First-principles data

gas-phase dissociation Htfac⁻ → CH3C(O)CHC(CF2)OH + F⁻, parent molecule: trifluoroacetylacetone (enol) | ωB97M-V//ωB97X-D3(BJ) (remark: not checked against measurements) | E_diss at 0 K: 2.35 eV
an isolated pair of neutral H and Si atoms, lowest electronic state found, relative to the separate atoms | scalar-relativistic ωB97M-V (remark: not checked against measurements) | V(r = 1.2 Å): -1.930 eV
bare bixbyite Y₂O₃(111) surface, top Y atom (originally bonded to 5 O) carrying 2 acac (the surface has 2 H on its O atoms), 1.94 nm² cell | r2SCAN+rVV10 (remark: a state may be metastable) | Bader charge on Y: 2.20 e | total net charge on the ligands (Bader): -1.75 e | displacement of the Y atom away from the surface: 0.02 Å | minimum bond length of the Y atom to the surface: 2.18 Å | number of unbroken bonds between the Y atom and the surface: 4
N₂ adsorbed on the (111) facet of CoSi₂ with Si as the terminating layer | rev-vdW-DF2 | ZPE change on adsorption: 0.02 eV | adsorbate net charge from Bader charge analysis: -0.03 e | work function change upon adsorption at one adsorbate per 1.12 nm²: -0.01 eV | highest harmonic vibrational frequency of the adsorbate: 2345 cm⁻¹
ClF3 adsorbed on bare bixbyite In2O3(111), coverage 0.56 per nm², reacted: split into F2Cl (on In and O) and F (on In), 1 Cl-F bond opened | ωB97M-V//r2SCAN+rVV10 (remark: not checked against measurements; other products may be lower) | reactive adsorption energy relative to the gas-phase molecule (negative = exothermic): -4.20 eV
gas-phase dissociative electron attachment e⁻ + SH(NMe2) → S(NMe2) + H⁻ | CCSD(T)//ωB97X-D3(BJ) (remark: not checked against measurements) | reaction threshold energy from thermochemistry at 0 K: 2.23 eV
initially bare wurtzite ZnO(10-10), after adsorbing 1.5 HCl per nm², removal of one surface atom as ZnCl2(g), 1.34 nm² cell | rev-vdW-DF2//r2SCAN+rVV10 (remark: not checked against measurements; an upper bound) | E_removal (easiest site found, any ligands from the surface): 3.13 eV
surface reaction CCH₂CHCH(O)CHC_ads → CHCH(O)CHC_ads + CH₂C_ads over Ru(0001) | harmonic transition-state theory on r2SCAN+rVV10//rev-vdW-DF2 (remark: the same calculation in rev-vdW-DF2 missed its lab check on barriers) | log10(k_1/s⁻¹), forward step, T = 200 °C: 6.6 | log10(k_1/s⁻¹), forward step, T = 300 °C: 7.8 | log10(k_1/s⁻¹), forward step, T = 400 °C: 8.6 | log10 of the reverse reaction rate per site in s⁻¹ at unit coverages and 300 °C: 5.6
atomic N adsorbed on Mo(110), with half a layer of O in threefold hollows (2×1), coverage 0.89 per nm² | RPBE | shortest bond from adsorbate N to surface Mo: 1.97 Å
hydroxylated monoclinic ZrO₂(1̄11) with 4.5 bridging OH nm⁻², reaction [C4H8O]H* + HfCl4 → [C4H8O]HfCl3* + HCl at a full inhibitor layer of butanal (bound by butanal + H* → C4H9O*; 3.0 per nm²), less one molecule per cell,, 1.33 nm² cell | ωB97M-V//r2SCAN+rVV10 (remark: not checked against measurements) | ΔE, separated reactants → separated products: -0.82 eV
H substituting for O in a TiN(111)/monoclinic HfO₂(001)/TiN(111) stack, 2.0 Å from the electrode's outer plane at interface 1, at a site bonded to 2 Hf + 1 Ti, 6.3×10¹³ per cm² | DFT (r2SCAN) (remark: one site in one model) | electron transfer to the electrode from the defect (QTAIM/Bader), number of electrons: 0.08 | shortest bond length of the H atom, to Ti: 1.93 Å | net Bader charge of the H atom: -0.72 e
Si_Cu defect 1.0 Å beneath the Al-terminated (001) surface of θ-CuAl₂ | RPBE on rescaled rev-vdW-DF2 geometries (remark: the same calculation in rev-vdW-DF2 missed its lab check on pure metals; reference state: run without spin, though it may be magnetic) | energy of segregation from the corresponding site 3.5 Å deep to this site (negative if favorable): -0.26 eV
beta-Si₃N₄ (P6₃/m), interstitial O next to substitutional C on the Si site, charge -1, spin 1/2, about C1 symmetry | r2SCAN on HSE06 geometries (remark: this charge is never the stable one) | total carbon spin population: 0.00 electrons | total nitrogen spin population: 0.98 electrons | total oxygen spin population: 0.00 electrons | total silicon spin population: 0.02 electrons
L12 Al₃Sc Σ5 (310)[001] symmetric tilt boundary with Mn replacing Sc, 1.89 solute atoms per nm² | DFT (r2SCAN) | minimum Mn–Al separation: 2.69 Å | extra boundary-normal displacement of the grains compared with the clean boundary (positive = expansion): -0.13 Å | moment on the Mn solute atom: 3.36 Bohr magnetons
transition state in the aqueous oxidation of the Ge-Ge bond of Ge(GeH3)3-GeH3 (a cluster model of germanium) by peracetic acid, 3 further explicit waters, etchant at 1 mol/L, one-step oxidation; at this point: 2 Ge-O bonds form, Ge-Ge breaks and O-O breaks | ωB97M-V/SMD//B3LYP-D4 (remark: probably too high, as this functional overestimates saddles with a long O-O bond) | bond order (Wiberg) of the Ge–Ge linkage to the departing fragment: 0.73 | partial charge on the central Ge from IAO population analysis: -0.05 e | IAO charge on the leaving Ge: 0.39 e | Wiberg bond index (WBI) for the incipient Ge–O bond: 0.18
gaseous NbF5(NH3)⁺, doublet, in loosely held pieces, cation of: amminepentafluoroniobium | ωB97X-D3(BJ) | energy of zero-point vibrations: 1.247 eV
Si(100)-(2×1):H with H–Si–Si–H dimers, O atom (in C5H9O2; bonded to H and C; donating an H bond to O) of reacted acetylacetone (enol) (turned into C5H9O2 (with H from the slab, on Si)), coverage 0.85 per nm² | HSE06 ΔSCF on r2SCAN+rVV10 geometries (remark: not checked against measurements; other products may be lower) | core-level O 1s binding-energy shift (relative to O bonded to H and C in gaseous Hacac): -1.36 eV
amorphous InGaZnO4 of low density (5.53 g/cm³), O atom (bonded to 2 In and 2 Zn; to 2 In and 1 Zn without the defect; 3.69 Å from the defect) at interstitial H (charge +1; as a hydroxyl; nearest metals In at 2.6 Å, In at 2.6 Å, In at 2.7 Å, Ga at 2.8 Å and Ga at 2.8 Å) | LAK on r2SCAN geometries (remark: such values missed their lab check; a learned potential made the glass; includes a lasting rearrangement of the glass) | C_Q (e²qQ/h) of ¹⁷O: -3.39 MHz
fragmentation of surface-bound CHCC into surface-bound CH and C2 on the Si-terminated (021) plane of C49-type TiSi₂ (a shortest, b longest) | RPBE//rev-vdW-DF2 | activation energy from the adsorbed reactant: 1.60 eV
CrOBr₂⁻ + O dissociation channel of electron attachment to an isolated CrO₂Br₂ molecule | B2GP-PLYP-D3(BJ)//ωB97X-D3(BJ) (remark: not checked against measurements; the double hybrid and the other functionals disagree) | reaction threshold energy from thermochemistry at 0 K: 3.18 eV
bare W(110) versus amorphous Si3N4 with 4.3 NH2 and 4.3 NH per nm², initial uptake of MoCl5 after the inhibitor 2,2,6,6-tetramethyl-3,5-heptanedione (enol) (100 Pa; a full layer wherever it stays), precursor at 10 Pa | transition-state theory on optB88-vdW//r2SCAN+rVV10 (no better than guessing on published processes) (remark: r2SCAN+rVV10 missed its lab check on sticking probabilities; first steps on ideal surfaces, not a film's selectivity; one patch of a glass that a learned potential made; the slab has a lower form; this approach missed its lab check on selectivity; uptake on Si3N4 may be too high; uptake on W(110) may be too high) | decadic logarithm of the uptake rate ratio r(W(110))/r(Si₃N₄) at 250 °C: 16.1 | decadic logarithm of the uptake rate ratio r(W(110))/r(Si₃N₄) at 400 °C: 13.8 | decadic logarithm of the uptake rate ratio r(W(110))/r(Si₃N₄) at 550 °C: 12.4
reactant complex of the gas-phase oxidative addition Rh(EtCp) + SiH2Cl2 → Rh(SiH2Cl)(EtCp)Cl, triplet | ωB97X-D3(BJ) | interatomic distance R(Si-Cl) for the bond cleaved during the reaction: 2.08 Å | MBO(Si–Cl) for the bond broken during the reaction: 1.08 | distance between the Rh and Si atoms that become bonded in the reaction: 2.29 Å | Rh-Si Mayer bond order (bond formed by the reaction): 0.85 | distance between the Rh and Cl atoms that become bonded in the reaction: 3.44 Å | Rh-Cl Mayer bond order (bond formed by the reaction): 0.06
gas-phase ion-pair formation e⁻ + PH2Me → PH2⁻ + CH3⁺ + e⁻ | ωB97M-V//ωB97X-D3(BJ) (remark: not checked against measurements) | reaction threshold energy from thermochemistry at 0 K: 11.57 eV
F on O's site in amorphous In-Ga-Zn oxide (In:Ga:Zn = 1:1:4), at an O site originally bonded to Ga at 1.82 Å, Zn at 1.90 Å, Zn at 1.94 Å | DFT (r2SCAN) (remark: a learned potential made the glass; not checked against measurements; one site in one model) | reaction energy for filling the oxygen vacancy with ½F₂ (charge state 0 → +1, Fermi level at the CBM, negative if favorable): -4.40 eV | reaction energy for filling the oxygen vacancy with ½F₂ (charge state +2 → +1, Fermi level at the CBM, negative if favorable): -4.55 eV